Formula  Space group  Case  Functional  Result
ordered Y2Al0.5Ga0.5Sn2  No. 47  SL with (m, n) = (1, 1)  DFT-r2SCAN  D(E) averaged from about 0.4 eV below to about 0.4 eV above E_F 0.441 states/eV per atom
TaTe2  No. 187  -  r²SCAN+D3(BJ)  D(E) averaged from about 0.4 eV below to about 0.4 eV above E_F 0.693 states/eV per atom
HfTiPd2Ni2Al2  P-4m2  1 + 1 superlattice  r²SCAN+rVV10  D(E) averaged from about 0.4 eV below to about 0.4 eV above E_F 0.630 states/eV per atom
Fe6AlGa  P4/mmm  1 + 1 superlattice  AM05  D(E) averaged from about 0.4 eV below to about 0.4 eV above E_F 0.984 states/eV per atom; spin polarization near E_F -24.83 %; maximum atom-resolved spin moment 2.394 Bohr magnetons